r2SCAN+rVV10 gives a neutral Pt-on-Te antisite (site 2 of 2) in Pt3S2Se2Te2 (P3m1) (36-atom cell) a density of states within about 0.4 eV of the Fermi level of 0.244 states/eV per atom.

r²SCAN gives a F substitutional on C (site 1 of 2) in WNb4C2N3 (P3m1, #156) (1 of 8 replaced) a substitution energy of -2.33 eV.

LDA gives a neutral Be vacancy (11-fold site) in Be4B (P4/nmm, #129) (calculated in a cell of 40 atoms) a density of states within about 0.4 eV of the Fermi level of 0.111 states/eV per atom.

BLYP predicts that NiAuSn4 (P4/mmm) has a calculated band gap of 0.00 eV.